Simulation summary

LuScTaNbO$_{8}$ (P2, #3) was studied in PBEsol, where its mean Lu–neighbor distance (8 nearest neighbors) equals 2.422 Å and its mean Sc–neighbor distance (8 nearest neighbors) equals 2.377 Å.

Within PBEsol, LaLuZr$_{2}$O$_{7}$ (Imma, #74) is found to have a mean Lu–neighbor distance (8 nearest neighbors) of 2.434 Å.